DFT results

optB88-vdW run on ZnWO4 in P2/c, (001) surface, 7.4 Å film finished: electron affinity = 5.76 eV
DFT (PBEsol) run on Ag3 Li1 O2 in Ibam, V_{Li}^0, 24 atoms per supercell (remark: doubtful) finished: net spin moment of the cell = 0.124 μB, largest spin moment on one atom = 0.011 μB
HSE06 hybrid DFT run on Cd2 Pb1 Se1 Te2 in Cm finished: computed widest gap near the Fermi level = 1.794 eV, computed gap between filled and empty levels = 1.794 eV
r2SCAN meta-GGA run on hexagonal Na3Bi in P63/mmc, V_{Bi}^0, 24-atom supercell, Bi-rich conditions finished: formation energy = 1.86 eV
HSE06@PBE run on ordered Hf0.5Zr0.5O2 in P21 finished: computed smallest direct gap = 5.707 eV
GFN1-xTB (tight binding) run on Ge1 O8 Ti3 in C2/m, V_{O}^0 (site 1 of 3), 48 atoms per supercell finished: computed widest gap near the Fermi level = 1.617 eV, computed gap between filled and empty levels = 1.617 eV
DFT-LDA run on (11-20) As1 Ga1 In1 N1 surface in R3m, 3.7 Å slab finished: mean distance to the nearest neighbour = 2.023 Å, distance between the film's outermost nuclei = 2.854 Å, shortest distance between two atoms = 1.833 Å
vdW-DF2 run on cubic NiO, V_{Ni}^0, 32-atom supercell, O-rich conditions (remark: doubtful: it includes the strain energy of another functional's geometry) finished: formation energy = -4.88 eV
PBE+D3(BJ) run on Mo1 S1 Se1 in P63mc, freestanding sheet, 3-layer slab (remark: doubtful) finished: electron affinity = 3.60 eV
PBEsol+D3(BJ) run on BaSeS3 in P21/m, (100) surface, 16.3 Å film finished: computed band gap = 1.08 eV
r2SCAN meta-GGA run on Al4 C4 Ti1 V7 in Pm, Nb_{V} (site 7 of 7), 7.14% Nb-doped finished: density of states within about 0.4 eV of the Fermi level = 0.503 states/eV per atom
PBEsol+D3(BJ) run on Bi1 Sb1 Se1 Te2 in R3m, freestanding sheet, 1-layer slab (remark: doubtful) finished: electron affinity = 4.44 eV